Simulation summary

- LiTa3Ru4 (space group I4/mmm, tetragonal), (100)-oriented surface: r2SCAN surface formation energy 2.77 J m-2
- Pd2ZnAl (space group I4/mmm): r2SCAN shear modulus 42 GPa, Young's modulus 117 GPa
- Sr2HfO4 (space group P42/ncm): PBE0 calculated direct band gap 6.23 eV, crystal density 6.51 g/cc, energy relative to the most stable decomposition products 8 meV per atom
- Mg11InSe8S4 (space group P1, triclinic), NSP calculation: HSEsol calculated electronic band gap 1.24 eV
- LiGdAg15Al7B8O32 (space group P1): r2SCAN formation energy from the elements -1.91 eV atom⁻¹
- Sr3Lu(BO3)3 (space group P63, hexagonal): HSE06 atomic volume 12.9 Å^3/atom
- Na3ScGe2Se6 (space group P312): HSE06 calculated direct band gap 2.69 eV, calculated band-gap energy (incl. SOC) 2.65 eV
- Lu2Hf2O7 (space group C2/m): HSE06 calculated direct band gap 5.97 eV
- CaLa4O6 (space group C2/m), (021) surface: r2SCAN surface formation energy 0.55 J m-2
- Ba3Cu3Sc4O12 (space group I4/mcm, tetragonal): r²SCAN+U shear modulus 70 GPa, Young's modulus 179 GPa
- MgNiSb2O7 (space group P-1, triclinic): r²SCAN+U max. atomic moment 1.68 μB, saturation magnetisation μ_0M_s 0.00 T, energy by which FM order is favored over the best competing order -2 meV per magnetic atom
- ThPaC2 (space group R-3m, rhombohedral): r²SCAN+rVV10 total magnetic moment per atom 0.00 μB per atom